Simulation summary

compound; functional; remark; result
(20-21)[1-210] symmetric tilt GB in hcp Hf; DFT (r2SCAN); this method missed its lab check; excess volume per area -0.01 Å
asymmetric 37° grain boundary (-3 1 5)/(7 -3 -8) in L10 TiAl; DFT (r2SCAN); without spin, though a magnetic state lies lower; "excess volume per area 0.26 Å; shortest Al-Al distance 2.51 Å; shortest Al-Ti distance 2.54 Å; shortest Ti-Ti distance 2.64 Å"